When monoclinic TiInF4 (C2/c, #15) is calculated with r²SCAN+U, the Curie point Tc is 2.8 K, the molecular-field ordering temperature is 5.7 K, the θCW is 5.7 K and the spin-wave bandwidth is 5.3 meV.

When rhombohedral Bi2Te3 (R-3c, #167) is calculated with r²SCAN+rVV10, the electron eff. mass (ab plane) is 0.19 mₑ and the effective electron mass in the c direction is 0.17 mₑ. Measurements on Bi2Te3 (R-3m) find an electron mass of 0.06 m_e (in the basal plane, cyclotron mass, B parallel to c). Measurements on Bi2Te3 (tetradymite, R-3m) find an electron mass of 0.58 m_e (density-of-states).

When trigonal YBaLiBr6 (P-31c, #163) is calculated with r²SCAN+rVV10, the ΔE(VB1–VB2) is 0.00 eV.

We ran r2SCAN meta-GGA on hexagonal Rh3PrB2 (P6/mmm, #191) and found that its Pr 5d partial density of states at the Fermi level per eV per Pr atom is 0.75, its Rh 4d partial density of states at the Fermi level per eV per Rh atom is 0.48 and its B 2p partial density of states at the Fermi level per eV per B atom is 0.31.

When rhombohedral RuAgO3 (R-3, #148) is calculated with r2SCAN meta-GGA (remark: elastically unstable), the density is 6.72 g/cm^3.

When orthorhombic GeNF (Cmc21, #36) is calculated with r²SCAN+rVV10, the average electron effective mass is 0.36 mₑ.

We ran r2SCAN meta-GGA on Li3SrTcN3 (R-3) and found that its magnitude of CQ(Sr) is 47.7 MHz, its max. NQR freq. (Sr) is 7.95 MHz, its principal component of the electric field gradient at the technetium site is 3.35 ×10²¹ V/m², its asymmetry parameter of the electric field gradient at Tc is 0.00, its magnitude of CQ(Tc) is 10.4 MHz and its max. NQR freq. (Tc) is 1.74 MHz.

We ran r2SCAN meta-GGA on Ba2Sr6Ca3 (Immm) and found that its nearest-neighbour Sr–Ca distance is 3.81 angstrom and its nearest-neighbour Ba–Sr distance is 4.24 angstrom.

We ran r²SCAN+rVV10 on CsAs4O6I (P6/mmm) and found that its average electron effective mass is 0.45 mₑ.

We ran r2SCAN meta-GGA on tetragonal PtPdLaGe2 (P4/nmm, #129) (remark: metallic, and in good metals electrons carry most of the heat) and found that its ratio of bulk modulus to shear modulus is 2.87, its vl is 4.34 km s⁻¹, its shear-wave speed cs is 2.12 km s⁻¹, its Debye sound velocity vD is 2.38 km s⁻¹, its Debye temperature θD is 263 K and its minimum lattice thermal conductivity κ_min is 0.66 W/(m·K).

When Ca6Au5 (Immm) is calculated with r2SCAN meta-GGA, the g(EF) is 0.73 per eV per atom.

We ran HSE06 hybrid DFT on monoclinic Ca2V(HPO4)2(PO4)·H2O (C2/c, #15) and found that its theoretical smallest direct band-gap energy Eg,dir is 3.37 eV.

We ran r2SCAN meta-GGA on Zn2Ga (Pnma) and found that its Zn 3d partial density of states at the Fermi level per eV per Zn atom is 0.008, its Ga 4s partial density of states at the Fermi level per eV per Ga atom is 0.064 and its Ga 4p partial density of states at the Fermi level per eV per Ga atom is 0.35.

We ran r2SCAN meta-GGA on KNaCmTaO5 (P4/nmm) and found that its magnitude of the Cm spin magnetic moment with spin-orbit coupling is 6.34 μB.

When monoclinic VNbAcO6 (C2, #5) is calculated with r²SCAN+U, the effective mass of conduction electrons along a direction inclined 6° to the reciprocal lattice vector a* is 10 mₑ, the me* along b is 11 mₑ and the effective mass of electrons at an angle of 6° to the crystallographic c axis is 35 mₑ.

When rhombohedral NbBa3NaO6 (R-3c, #167) is calculated with HSE06 hybrid DFT, the theoretical smallest direct band-gap energy Eg,dir is 4.64 eV and the bandgap calculated with spin–orbit coupling (SOC) is 4.63 eV.